PBEsol predicts that RhCu3Al8 (C2, No. 5) has an avg. NN distance at the Rh site (10 neighbors) of 2.545 Å.